Simulation summary

Formula & Symmetry & System & Method & Remark & Total spin moment m$_{s}$ of the cell [μB] & Largest local magnetic moment (spin contribution) [μB] \\
\hline
Sr$_{3}$ZnPtO$_{6}$ & R$\bar{3}$c, rhombohedral & Ga$_{\mathrm{Zn}}$ center, 1 in 4 & BLYP & - & 1 & 0.257 \\
CdMg$_{4}$ZnO$_{6}$ & Cm, monoclinic & V$_{\mathrm{Mg}}^{0}$ center (site 1 of 4), 36-atom cell & DFT (PBEsol) & - & 2 & 0.304 \\
CsNa$_{5}$Bi$_{2}$ & P3m1, trigonal & Na$_{\mathrm{Bi}}^{0}$ center (11-fold site), 32-atom cell & PBEsol+D3 & - & 0.084 & 0.009 \\
Sn2Nb2O7 & C2/m & Ga substituting for Sn, 12.5% Ga & DFT (r2SCAN) & doubtful: it relaxed to a cell whose proportions differ from the given one's by over 8% & 1 & 0.196 \\